| formula | case | functional | remark | r_min(projectile–F) over the trajectory [angstrom] | r_min(projectile–Si) over the trajectory [angstrom] | maximum recoil energy Er,max of Si slab atoms [eV] | maximum recoil energy Er,max of F slab atoms [eV] |
|---|---|---|---|---|---|---|---|
| Si(100)-(2×1), with one F on each dimer atom | one impact of a neutral 25 eV F atom, incident along the normal, on a line that passes 1.31 Å from Si 2.5 Å below the top and 0.63 Å from Si 3.9 Å below the top, slab at 0 K | r²SCAN molecular dynamics | one trajectory, not a mean | 2.10 | 1.12 | 21.93 | 0.25 |